formula & symmetry & system & functional & remark & result & measured \\
\hline
RuCo2Ni2Si10 & No. 160 & -3.6% (0001) biaxial strain, out-of-plane dimension fixed & DFT-PBEsol & - & DOS within ~0.4 eV of E_F 0.242 states/eV per atom; strain energy per atom 49.28 meV atom⁻¹; direction-averaged in-plane stress σ_ip (positive for tension) -18.37 GPa & - \\
Ba3Ga2Ge2 & No. 71 & (001) in-plane biaxial strain of -2.4% & DFT-r2SCAN & - & a-axis lattice constant 4.231 Å; lattice constant b 4.964 Å; c 20.13 Å; ρ 5.472 g/cc; mean nearest-neighbour (NN) spacing 2.915 Å; minimum first-shell distance around Ge 2.547 Å & - \\
Heusler-type Mn3Si & - & +1% (001) biaxial strain, out-of-plane dimension fixed & DFT-PBEsol & doubtful & DOS within ~0.2 eV of E_F 0.933 states/eV per atom; average electron speed at the Fermi level 1.794 10⁵ m/s; near-E_F spin polarization 78.89 %; maximum site-projected spin moment 2.352 μB; strain energy per atom 2.866 meV atom⁻¹; direction-averaged in-plane stress σ_ip (positive for tension) 4.716 GPa & unstrained Mn3Si (D0_3, Fm-3m): ordered moment = 0.19 μB (for Mn, 4.2 K, B/D sites) \\
Fe6TlSn & P4/mmm & spins ferromagnetic & DFT-PBEsol & - & heat of formation 0.23 eV/atom & - \\